DFT results

HSE06 (relaxed in HSE06) + transition-state theory with r²SCAN prefactors predicts that F on O's site in amorphous In-Ga-Zn oxide (In:Ga:Zn = 2:3:1) (mean over sites) (remark: a learned potential made the glass; not checked against measurements; a lower hop is often missed; one hop doesn't show how mobile it is) has a log10 Γ for the lowest-barrier hop of F to another site, Γ in s⁻¹, q = +1, 100 °C of -8.4, a log10 Γ for the lowest-barrier hop of F to another site, Γ in s⁻¹, q = +1, 250 °C of -2.2 and a log10 Γ for the lowest-barrier hop of F to another site, Γ in s⁻¹, q = +1, 400 °C of 1.1.

HISS + transition-state theory with r²SCAN prefactors gives interstitial hydrogen in low-density amorphous InGaZnO₄ (5.53 g/cm³) (averaged across sites) (remark: a learned potential made the glass; not checked against measurements; only 11 of 32 sites gave a value; in r2SCAN it would probably ionise first at some sites; a larger cell would probably lower r2SCAN's barrier at some sites) a log10 k_hop(250 °C) in s⁻¹, minimum-E_a transfer of H from a metal cation to a lattice oxygen giving OH, charge state -1 of 0.9.